DFT results

When trigonal CaTlO₆Cl (space group P312, No. 149) is calculated with RS-DDH+SOC, the theoretical band gap is 3.25 eV.

When tetragonal LaTaO₄ (space group I4₁/a, No. 88) is calculated with PBE0, the theoretical band gap is 7.15 eV.

When orthorhombic Hf₃TaNi₂ (space group Fmm2, No. 42) is calculated with mBEEF, the theoretical band gap is 0.00 eV.

We ran hybrid DFT (HSE06) on Sb2AlP2As (space group P-3m1) and found that its theoretical band gap is 0.00 eV.

When CH4 (space group C2/c) (at 8 GPa) is calculated with rVV10, the theoretical band gap is 8.11 eV.

When cubic Cs₂NaZnF₆ (space group Fm3̄m, No. 225) is calculated with HSEsol, the theoretical band gap is 0.00 eV.

We ran DFT-PBEsol on orthorhombic Ta₂Nb₂AsN₃ (space group Pmm2, No. 25) (ε_biax = +1.6% in the (001) plane, all other strains zero) (remark: doubtful: the gap is so narrow that the bands may be crossed or inverted) and found that its theoretical band gap is 0.09 eV.

We ran hybrid DFT (HSE06) on tetragonal MoIrNiZn (space group I4̄m2, No. 119) and found that its theoretical band gap is 0.00 eV.

When Fe3Ge (space group Pm-3m) (+1.6% biaxial strain in the (001) plane) is calculated with LAK, the theoretical band gap is 0.00 eV.

In experiments on Ta3Au (A15, Pm-3n), the band gap is 0 eV (a metal, no gap). We ran MS-B86bl on Ta3Au (space group Cmmm) and found that its theoretical band gap is 0.00 eV.

We ran r2SCAN+SOC on tetragonal Pd₂Au (space group I4/mmm, No. 139) and found that its theoretical band gap is 0.00 eV.

We ran DD-RSH-CAM on hexagonal LiSrP (space group P6₃/mmc, No. 194) (at the lattice parameters of LiSrAs) and found that its theoretical band gap is 2.13 eV.

We ran AM05 on Cs2Pd2PtSe4 (space group Fmmm) and found that its theoretical band gap is 1.03 eV.

We ran DSH on cubic LiTiIrSi (space group F4̄3m, No. 216) and found that its theoretical band gap is 1.79 eV.

We ran DFT (r2SCAN) on rhombohedral CdAl₄P₄Te (space group R3m, No. 160) (-1% uniaxial deformation along [112̄0]) and found that its theoretical band gap is 0.42 eV.

We ran HISS on Mg3Zn2Se5 (space group I-4m2) (+3% uniaxial strain along [110], other dimensions held) and found that its theoretical band gap is 3.26 eV.